PBEsol predicts that D03 Fe3Ga [Fm-3m] (+4.5% shear strain between [001] and [110]) has a lowest optical phonon at the zone centre (negative if imaginary) of 195.1 cm⁻¹.
PET-MAD-S 1.6 (machine-learned potential) gives YScAs [P4/nmm] (remark: without LO-TO splitting) a highest zone-center phonon of 287 cm-1.
r²SCAN+D3(BJ)-ATM predicts that SrCdBiF [P4/nmm] (+2% uniaxial strain along [110]) has an energy relative to the unstrained cell of 1.284 meV/atom and a uniaxial stress, positive in tension of 0.842 GPa.
HSE06 predicts that Ca4As2HBr [R-3m] (on the lattice of Sr4As2HBr) has a calculated band gap of 2.48 eV.
HSE06 predicts that HfTi2Al4 [No. 139] has a volume of 16.9 Å³/atom.
r2SCAN gives Ba4CaSe5 [R-3m] a volume of 34.5 Å³/atom.
r2SCAN gives In2Ga2N3Sb [No. 6] a mean distance from Ga to its 2 nearest neighbours of 1.971 Å.
r2SCAN predicts that RbNaZn2Bi2 [P-3m1] has a formation energy of -0.33 eV/atom.
PET-OMAD-S (machine-learned potential) gives Hf2MoSiC4 [No. 156] (+2.25% uniaxial strain parallel to [1-100]) an energy relative to the unstrained cell of 3.152 meV/atom and a uniaxial stress, positive in tension of 3.383 GPa.
r2SCAN gives Na3AuO [No. 221] (+1% equibiaxial strain in (001)) an energy relative to the unstrained cell of 0.798 meV/atom and a mean in-plane stress, positive in tension of 0.834 GPa.
PBEsol predicts that BaSiF6 [R-3m] has a shear modulus (Hill average) of 27.63 GPa, a Young's modulus (Hill average) of 72.02 GPa, an elastic constant C11 of 102.4 GPa, an elastic constant C12 of 42.34 GPa and an elastic constant C13 of 32.07 GPa.
SOGGA gives CaAg4P2 [No. 65] (pressure: 2.5 GPa) a volume of 17.0 Å³/atom.
LDA gives InCl2Br [No. 8] a calculated band gap of 2.81 eV.
PET-OMAD-S (machine-learned potential) predicts that ordered Ga0.25In0.5Al0.25N [No. 82] has a volume of 13.0 Å³/atom.
HSE06+D3(BJ) predicts that GaSe [P63/mmc] (started as NiAs type) has a calculated band gap of 0.00 eV. As measured, GaSe (hexagonal) has a band gap of 2.1 eV (300 K, direct).
r2SCAN predicts that AgGeSb [No. 198] has a volume of 23.0 Å³/atom.
r2SCAN predicts that Hg2SnSiBi4 [I-4] has a volume of 36.2 Å³/atom.
PBEsol predicts that KNbO3 [Amm2] has a lowest optical phonon at the zone centre (negative if imaginary) of -47.25 cm⁻¹, a mean electronic relative permittivity of 5.550 and a long-wavelength refractive index (mean over directions) of 2.356. Experimentally, it has an electronic permittivity of 4.69 and a refractive index of 2.3.
B3LYP+SOC gives BePbZn2S4 [No. 121] a calculated smallest direct gap of 2.636 eV, a shear modulus (Hill average) of 12.62 GPa, a Young's modulus (Hill average) of 35.35 GPa, an elastic constant C11 of 95.71 GPa, an elastic constant C12 of 51.58 GPa and an elastic constant C13 of 48.80 GPa.
AM05 gives Ta3Mo5 [No. 115] a density of states within about 0.2 eV of the Fermi level of 0.535 states/eV per atom.
AFQMC predicts that LiMgInO3 [No. 44] has a cohesive energy of 4.672 eV/atom.
r2SCAN gives ordered Ca2LaAl0.5In0.5O [No. 139] a lattice constant a of 6.868 Å, a lattice constant c of 10.15 Å, a density of 4.244 g/cm³ and a mean distance to the nearest neighbour of 2.651 Å.
PBEsol predicts that YZnIn2 [No. 123] has a volume of 21.7 Å³/atom.
r2SCAN gives Ca2SnSiAs4 [I-4] (remark: without LO-TO splitting) a highest zone-center phonon of 404 cm-1.
HSE12 gives PdS2Cl6 [No. 2] (pressure: 1 GPa) a calculated band gap of 3.46 eV.
PET-MAD-S 1.6 (machine-learned potential) predicts that HgGa4P4Te [No. 160] has a formation energy of -0.37 eV/atom.
HSE06 predicts that Y2ZnIn [No. 139] has a density of states within about 0.4 eV of the Fermi level of 0.513 states/eV per atom.
r2SCAN predicts that ordered Mg0.5Cd0.5S [No. 160] (pressure: 3 GPa) has a volume of 22.9 Å³/atom.
PBEsol gives Ta3Co2In3 [No. 189] a magnetic moment of 0.21 μB/atom.
HSEsol gives Cs2K2ZnP2 [No. 166] (+1.5% equibiaxial strain in (11-20)) a calculated smallest direct gap of 1.723 eV.
LDA gives ordered ZnS0.25Se0.25Te0.5 [No. 160] a hole mass (harmonic mean over directions) of 0.206 m_e.
PET-OMat-S (machine-learned potential) gives SrHfAu2Ga2 [No. 187] a lowest optical phonon at the zone centre (negative if imaginary) of 67.90 cm⁻¹.